Simulation summary

crystal	symmetry	system	method	electron work function [eV]
Pr5Tl3	I4/mcm, #140	(110)-oriented surface, 2 Pr termination above Tl	r2SCAN meta-GGA	2.93